First-principles data

At the HSE12s level, ScZr2Ni2 (P4/mbm) shows a calculated bandgap energy of 0.00 eV.
At the HSE06 level, the neutral V$_{\mathrm{Ti}}$ defect (site 3 of 3) in NbTi$_3$Zr$_2$N$_6$ (Pm) (24 atoms per supercell) shows a DOS within ~0.4 eV of E$_F$ of 0.265 states/eV per atom.
At the HSE06+D3(BJ) level, the neutral V$_{\mathrm{Al}}$ defect in AlAsSe$_3$ (C2/m) (30 atoms per supercell) (remark: doubtful: a hybrid seldom loses a moment, so this one has probably kept a false state from its start) shows a calculated widest gap in the density of states around E$_F$ of 1.432 eV, a calculated energy gap between occupied and unoccupied states of 0.000 eV, a total spin moment per cell of 0.000 μB and a largest atomic spin magnetic moment of 0.001 μB.
According to r2SCAN, the Sb$_{\mathrm{P}}$ defect (site 2 of 2) in ZrP (R3m) (1 of 14 replaced) has a DOS within ~0.4 eV of E$_F$ of 0.318 states/eV per atom.
According to sX-LDA, cubic antiperovskite Ca$_3$GeO has a calculated energy gap between occupied and unoccupied states of 0.109 eV.
According to TM, TaZr$_2$Si$_2$ (P4/mbm) (remark: doubtful: it includes the strain energy of another functional's geometry) has a formation enthalpy of -0.97 eV per atom.
At the LDA level, the (110) surface of Sc2NO (C2/c) (9.5 Å film) shows a work function of 2.71 eV.
At the PET-OMAD-S (machine-learned potential) level, Ga$_7$N$_3$Sb$_2$As$_2$ (P1) shows an aggregate shear-wave velocity V$_S$ of 2.802 km s⁻¹ and a Debye temperature Θ$_D$ from the average sound velocity of 353.8 K.
According to r2SCAN+rVV10, MgSrSi (Pnma) has a volume per atom of 25.1 Å^3/atom.
According to HSE06, the (001) surface of SrLaCo (Cmcm) (9.8 Å film) has a work function of 2.16 eV.
According to HSE06, the (0 0 1) CoZrGe surface (Pnma) (10.7 Å thick) has a work function of 3.37 eV.
According to MS0, the Sb$_{\mathrm{As}}$ defect in RuTaBaAs$_2$ (I$\bar{4}$m2) (1 of 10 replaced) (remark: doubtful: it includes the strain energy of another functional's geometry) has a substitutional energy of 0.95 eV.
According to PBEsol, the (11$\bar{2}$0) SnMnTl$_2$Cl$_6$ surface (R$\bar{3}$) (7.4 Å thick) (remark: not the ground state) has a CBM depth below vacuum of 3.76 eV.
At the HSE06 level, the (1 0 0) Sc$_4$SiSe$_3$ surface (I4/mmm) (8.1 Å thick) (remark: doubtful: it includes the strain energy of another functional's geometry) shows a surface energy γ of 0.59 J/m^2.
According to PET-OMat-S (machine-learned potential), the neutral Se$_{\mathrm{C}}$ defect in La$_4$CSe$_3$ (P2/c) (relative to the pure elements, supercell of 32 atoms) has an E$_f$ of -3.54 eV.
At the DD-RSH-CAM level, Mg$_2$TeS (Cm) shows a calculated bandgap energy of 3.29 eV.